Computed values

[HSE06 ΔSCF on r2SCAN+rVV10 geometries] α-cristobalite SiO2(101) surface with 4.9 single silanol groups per nm², Sb atom (in C8H24GeO2SbSi2; bonded to Ge and 2 Si) of the adsorbed product of the step O-Ge(OMe)3* + Sb(SiMe3)3 → O-Ge(OMe)2(Sb(SiMe3)2)* + SiMe3(OMe) (earlier: Ge(OMe)4 binds at O-H and loses OMe as MeOH), areal coverage of 0.61 per square nanometer (remark: not checked against measurements; the product may have lower forms; less sure, as electrons probably drifted into a level that the hole pulls down): core-level Sb 3d5/2 binding-energy shift (relative to Sb bonded to 3 Si in gaseous Sb(SiMe3)3) = 1.09 eV